With r²SCAN, we obtain for Ba2Y(BO3)2Cl (P21/m) a V_zz(Y) of 1.65 ×10²¹ V/m², an yttrium electric field gradient (EFG) asymmetry parameter of 0.48, a V_zz(Cl) of -1.36 ×10²¹ V/m², a chlorine electric field gradient (EFG) asymmetry parameter of 0.75, a magnitude of the Cl quadrupole coupling constant of 2.69 MHz and a highest nuclear quadrupole resonance frequency of chlorine of 1.47 MHz.
With r²SCAN+U, we obtain for FeSrTeO6 (P-31c) a band gap pressure coefficient of 2.0 meV/GPa, a calculated hydrostatic deformation potential of the gap (dE_g/dlnV) of -0.18 eV, a calculated a_V (lowest direct gap) of -0.29 eV, a volume dependence of the magnetic moment, ∂ln m/∂ln V of 0.16 and a B of 92.4 GPa.
With r²SCAN+rVV10, we obtain for TiK2Sb2Se6 (C2/m) a magnitude of the Ti quadrupole coupling constant of 6.38 MHz, a highest nuclear quadrupole resonance frequency of titanium of 1.36 MHz, a V_zz(Sb) of 1.92 ×10²¹ V/m², an antimony electric field gradient (EFG) asymmetry parameter of 0.16, a magnitude of the Sb quadrupole coupling constant of 25.3 MHz and a highest nuclear quadrupole resonance frequency of antimony of 7.54 MHz.
With r²SCAN, we obtain for Pt3Sr3Si (C2/m) a ρλ along the worst axis of 64.0 ×10⁻¹⁶ Ω m².
With r²SCAN, we obtain for Cu5Au2Zn (I4/mmm) a calculated energy gap including spin-orbit interaction of 0.00 eV.
With r²SCAN, we obtain for Sn4Cu3IrSr2 (P-4m2) an Ir 5d PDOS per atom integrated over occupied states of 8.3, a centroid of the occupied Ir 5d PDOS (E_F = 0) of -2.44 eV, a Cu 3d PDOS per atom integrated over occupied states of 9.8, a centroid of the occupied Cu 3d PDOS (E_F = 0) of -3.26 eV, a Sn 5s PDOS per atom integrated over occupied states of 1.6 and a centroid of the occupied Sn 5s PDOS (E_F = 0) of -7.59 eV.
Calculations on CuLaBaTe2Se (Cmcm) with r²SCAN+rVV10 yield a Ba 5p PDOS per atom integrated over occupied states of 6.0, a centroid of the occupied Ba 5p PDOS (E_VBM = 0) of -13.24 eV, a La 5d PDOS per atom integrated over occupied states of 2.0, a La 4f PDOS per atom integrated over occupied states of 0.2, a centroid of the occupied La 4f PDOS (E_VBM = 0) of -1.27 eV and a Cu 3d PDOS per atom integrated over occupied states of 9.8.
With r²SCAN+rVV10, we obtain for CuRhSr2 (R3m) a mean atoms-in-molecules (AIM) charge on Sr of 0.95 e, a mean atoms-in-molecules (AIM) charge on Rh of -1.34 e and a mean atoms-in-molecules (AIM) charge on Cu of -0.55 e.